Computed values

Calculations on PuCo3 in R-3m, No. 166 (+1.5% biaxial (0001) strain at constant perpendicular cell length) with r2SCAN yield a magnetic moment of 2.0 μB/atom.
Calculations on K2NaNF6 in Fm-3m with PBEsol yield a volume of 13 Å³/atom.
Calculations on SrRhHgGa2 in P4/mmm, No. 123 (same cell size and shape as SrCoHgGa2) with PBEsol+DMFT yield a calculated band gap of 0.0 eV.
Calculations on V3Re3Sb2 in R32, No. 155 with r2SCAN yield a density of states within about 0.2 eV of the Fermi level of 0.703 states/eV per atom.